We ran r2SCAN meta-GGA on Y2Ni3Si6 (P-3m1) and found that its cell volume per atom is 15 A^3/atom.